Compound, Space group, Case, Method, Energy measured from that of the C2 ordering with an unlike-pair fraction of 48% [meV atom⁻¹]
Al5 As7 Ga2, C2, C2 order with 52% unlike pairs, DFT (PBEsol), 0.229